Calculated properties

We ran optB88-vdW//rev-vdW-DF2 on Ru(cymene)(tmm) adsorbed on Ru(0001) precovered with 1.9 tmm per nm² (1.59 nm² cell, cymene: p-cymene, tmm: trimethylenemethane) (remark: the same calculation in rev-vdW-DF2 missed its lab check on clean surfaces) and found that its energy of adsorption (negative = exothermic) is -1.29 eV. We ran rev-vdW-DF2//r2SCAN+rVV10 on adsorption of TaCl5 on fluorinated anatase TiO2(101) bearing 5.2 terminal and 5.2 bridging F per nm² (coverage 0.86 per nm², intact) (remark: not checked against measurements) and found that its adsorption energy, defined as E(adsorbate/surface) − E(surface) − E(free adsorbate) is -0.46 eV. When the reaction Mo((CH3)3CN)2(N(CH3)2)2* → Mo((CH3)3CN)2(CH3NCH2)(N(CH3)2)* + H* on Mo(110) precovered with 4.6 CN per nm² (1.75 nm² cell) is calculated with harmonic transition-state theory on optB88-vdW//rev-vdW-DF2 (remark: the same calculation in rev-vdW-DF2 missed its lab check on clean surfaces' barriers; the layer rearranges into a higher form than its reference, and a lower one may exist; the surface itself rearranges), the log₁₀(k_−1/s⁻¹), reverse step, per site with θ = 1 for each reacting adsorbate, T = 300 °C is 2.9. We ran LAK on r2SCAN geometries on an O atom (bonded to 3 Ga; 2.74 Å from the defect) at an O vacancy holding one H (charge -1; as H on metal; the missing O was bonded to 3 Ga; nearest metals Ga at 2.0 Å, Ga at 2.0 Å, Ga at 2.6 Å, Ga at 2.7 Å and Ga at 3.0 Å) in am-Ga2O3 (remark: such values missed their lab check; a learned potential made the glass; metals trap two of the electrons) and found that its C_Q (e²qQ/h) of ¹⁷O is 5.13 MHz. We ran HSE06-D3(BJ)//r2SCAN+rVV10 with a CCSD(T) cluster correction on the etch step (*Ge)SiHF2 → *GeH + SiF2(g) (SiF2 leaving) on H/Ge(111) at a coverage of one H on every top-layer Ge atom (1.25 nm² cell) (remark: r2SCAN+rVV10 missed its lab check on barriers) and found that its ΔE‡ is 2.65 eV. We ran RPBE on an isolated In adatom on the bare ZrN(100) surface (remark: the same calculation in r2SCAN+rVV10 missed its lab check on metal adatoms; the program warned about an electronic state) and found that its energy of adsorption from the free atom (negative for stable adsorption) is -1.608 eV. We ran r2SCAN+rVV10 on a Sn atom (in Cl3Sn; bonded to 3 Cl, and to Si of the surface) of reacted SnCl4 (split into Cl3Sn (on Si) and Cl (on Si)) on (OH + H)/Si(100)-(2×1) (one pair per dimer, all OH on one side of the row) (coverage 0.85 per nm²) (remark: the surface is metastable, as it has a lower form; other products may be lower) and found that its shortest Sn–Cl bond length is 2.34 Å, its largest bonded Sn–Cl distance is 2.38 Å, its adsorbate–surface Sn–Si bond length is 2.59 Å and its perpendicular height above the outermost heavy atom of the adsorbate-free substrate is 0.9 Å. We ran ωB97X-D3(BJ) on the prereaction complex for gas-phase formation of Ta(OH)3F2 and HF from Ta(OH)2F3 and H2O by protonolysis (singlet) and found that its r(H–F) for the bond made in the reaction is 2.44 Å and its H-F MBO (bond formed on reaction) is 0.00. When a regular La-O bond near the interface of amorphous La2O3 on amorphous SiO2 (0.1 Å into the amorphous SiO2 from interface 1, total charge 0, reaction: La-O + H2O → La-OH + H-O) is calculated with r2SCAN+rVV10 + transition-state theory with a kT/h prefactor (remark: one path at one site in one model; the bonds that change differ from those named; an end point may not be fully relaxed; not checked against measurements), the log10 of the ZPE-corrected forward rate constant in s⁻¹ at 125 °C is -21.1, the log10 of the ZPE-corrected forward rate constant in s⁻¹ at 400 °C is -7.0, the log10(k_reverse [s⁻¹]) at 125 °C, incl. ZPE is 11.0 and the log10(k_reverse [s⁻¹]) at 400 °C, incl. ZPE is 12.0. When the etch step (*C)2(*CH)CH + HF(g) → (*C)2CHF + *CH2 (HF breaking the C-C dimer bond) on diamond(100)-(2×1), with one H on each dimer atom (1.01 nm² cell) is calculated with r2SCAN+rVV10 (remark: its k-points omit Γ, so the gap may be too wide), the vacuum-referenced highest occupied eigenvalue of the slab prior to the step is -4.66 eV and the E_LUMO − E_vac of the slab before reaction is -0.31 eV. We ran r²SCAN on an O atom (bonded to 3 In and 1 Ga; 2.73 Å from the defect) at interstitial H (charge +1; as a hydroxyl; nearest metals In at 2.5 Å, In at 2.6 Å, In at 2.8 Å, In at 2.9 Å and Ga at 3.1 Å) in amorphous 2:3:1 indium-gallium-zinc oxide (remark: not checked against measurements; a learned potential made the glass; without the cell's charged background, about 0.2 eV higher per unit of positive charge; with the core hole its sign may differ) and found that its O 1s binding energy shift in the initial-state approximation, relative to the O mean in the pristine film is -0.18 eV and its ΔEB(O 1s, initial state) with respect to the same site in the defect-free cell is 0.07 eV. We ran RPBE//rev-vdW-DF2 on the reaction Cu(Me-amd)* → Cu(CH3NC(CH3)NCH2)* + H* on Al-terminated θ-CuAl2(001) precovered with 21.9 Cu per nm² (1.46 nm² cell, Me-amd: N,N'-dimethylacetamidinate) (remark: the layer has a lower arrangement that the search missed; the surface itself rearranges; counts from the reactant's rearranged layer; the top may be too high, as its layer is in a higher form than the reactant's; the layer is metastable; the clean surface was searched harder than the layer; the clean surface's value is doubtful) and found that its coverage-induced shift of the transition-state energy from its clean-surface value, both relative to the gas phase is 0.86 eV. When the tantalum-tin pair (Ta(Hf)–Sn(Hf)) in monoclinic hafnium dioxide (net spin 1 μB at charge -2 and 2 μB at charge -3) is calculated with HSE (remark: the pair isn't bound at some charges), the (2-/3-) triple acceptor level above the valence band is 5.58 eV and the (2-/3-) triple acceptor level below the conduction band is 0.14 eV. When Ni(tmeda) adsorbed on Si-terminated NiSi2(111) precovered with 15.6 Ni per nm² (1.15 nm² cell, tmeda: tetramethylethylenediamine) is calculated with rev-vdW-DF2 (remark: this method missed its lab check on clean surfaces), the energy of formation from Ni(s), CH4(g), NH3(g) and H2(g) is 4.23 eV and the change in adsorption energy relative to the clean surface (positive = weaker binding) is 0.37 eV. When 2H-MoSe2 (P63/mmc) with O on 6.25% of the Se sites (2.0×10²¹ cm⁻³) (bulk layered crystal, periodic array of neutral dopants, at the undoped r2SCAN+rVV10 lattice, no spin-orbit coupling) is calculated with HSE06 on r2SCAN+rVV10 geometries (remark: not checked against measurements), the number of free carriers each dopant contributes to the host bands is 0.00 and the theoretical band gap Eg of the undoped host is 1.387 eV. We ran HSE on tetragonal (P42/nmc) ZrO2 with Ge on 6.25% of the cation sites and Ti on 6.25% of the cation sites (stress-free, one quasi-random Zr28Ge2Ti2O64 cell) (remark: the same calculation in r2SCAN+rVV10 missed its lab check; the tetragonal cell is distorted, and is tetragonal only on average) and found that its average low-frequency dielectric constant at constant strain is 39.0, its lowest eigenvalue of the clamped static dielectric tensor is 18.4, its intermediate principal static κ at fixed strain is 47.5 and its largest principal static dielectric constant at fixed strain is 51.1. When a periodic (110) heterostructure of alternating BaTiO3 and BaSnO3 perovskite layers (2 and 2 cation planes in turn, stress-free) is calculated with DFT-LDA (remark: not checked against measurements), the E − 0.5 E(perovskite BaTiO3) − 0.5 E(perovskite BaSnO3) is 2.0 meV per formula unit. We ran ωB97X-D3(BJ) on the gas-phase oxidative addition Cu(hfac) + HI → CuH(hfac)I (hfac: hexafluoroacetylacetonate) (remark: a species has a lower, rearranged form; a species is a high-lying triplet, not what would really form) and found that its q(Cu) (Hirshfeld, product) is 0.48 e. When the gallium-carbon pair (Ga(Al)–C(N)) in wurtzite aluminum nitride (P6_3mc, #186) (charge 0, spin 1/2, about C1 symmetry, nucleus: Al with 3 N at 1.87 to 1.89 Å and 1 C at 2.04 Å, 2.04 Å from the atom with the most spin) is calculated with PBEsol on HSE06 geometries, the ²⁷Al CQ is 8.56 MHz and the ∫(ρ↑ − ρ↓) dV over the atom's Voronoi cell is 0.074 electrons. When the post-reaction complex of the ligand exchange Sn(CH3)2Cl2 + Al(CH3)3 → Sn(CH3)3Cl + Al(CH3)2Cl in the gas phase (singlet) is calculated with PW6B95-D3(BJ)//ωB97X-D3(BJ) (remark: not checked against measurements), the H_rel (298 K, separated reactants as zero) is -130.1 kJ mol⁻¹. We ran PBE0-D3(BJ)/SMD//B3LYP-D4 on the aqueous cleavage of the Si-H bond of Si(OSiH3)(SiH3)2-H (a cluster model of silicon's native oxide) by acid hydrolysis with H3O⁺ (3 further explicit waters, etchant at 1 mol/L, an alternative to the lowest path found, associative path) (remark: this method missed its lab check; a structure keeps a stray imaginary mode; probably too high, as the hydronium must stay beside the bond) and found that its overall free-energy barrier ΔG‡ (25 °C, largest climb from the reactants or any earlier minimum) is 127.0 kJ mol⁻¹. When V_O defect in the interface region of Si2N2O on Si(001) (4.0 Å into the amorphous Si2N2O from interface 1, at a site bonded to 2 Si) is calculated with TASK (remark: one site in one model; the same calculation in HSE06 missed its lab check), the defect effective U parameter centered on charge state +1 is -1.43 eV. We ran LC-ωPBE-D3(BJ)/SMD//B3LYP-D4 on aqueous Si–O hydrolysis (cluster: Si(OH)3-OSi(OSiH3)3, model for: SiO2, reagent: H2O, assisting species: H3PO4) (3 further explicit waters, etchant at 1 mol/L, associative path) (remark: this method missed its lab check; the change with temperature is unreliable) and found that its per-bond log10 TST rate (rate in s⁻¹) for 1 M etchant at T = 80 °C is 1.5 and its per-bond log10 TST rate (rate in s⁻¹) for 1 M etchant at T = 160 °C is 1.5. When a substrate-free layer, 1.58 nm thick, parallel to the (010) plane of titanium disilicide (Cmcm, #63) (11 atomic layers, both faces Si-terminated and cut 1.99 Å above the next Ti layer, 300 K, current along [100]) is calculated with PBEsol on rescaled r2SCAN geometries (remark: not checked against measurements), the ballistic conductance per unit width at E − EF = -0.2 eV is 13.0 G₀/nm, the ballistic conductance per unit width at E − EF = -0.1 eV is 11.8 G₀/nm, the ballistic conductance per unit width at E − EF = +0.1 eV is 9.84 G₀/nm and the ballistic conductance per unit width at E − EF = +0.2 eV is 9.78 G₀/nm.